r²SCAN run on tetragonal intermetallic NbRhPtPd (space group I4̄m2) finished: volumetric mass density = 13.62 g/cm^3, nearest-neighbor distance averaged over all atoms = 2.771 Å, cell parameter a = 3.946 Å, lattice constant c = 7.785 Å, Pd-site bond length averaged over the 12 nearest neighbours = 2.778 Å
PBEsol run on CaNiLiGa (space group R3m) finished: softest optical mode frequency at q = 0 (negative if unstable) = 127.0 cm⁻¹
HSE06 run on Tl2SBr3Cl3 (space group Fmm2) finished: calculated band gap = 2.4 eV
PBEsol run on rhombohedral Mg₃Sb₂O₈ (space group R3̄m) finished: bulk modulus = 115 GPa